First-principles data

Within RPA@PBEsol, Cr₃N in P6₃22, no. 182 (remark: doubtful: it includes the strain energy of another functional's geometry) is found to have a heat of formation of -0.2 eV atom⁻¹.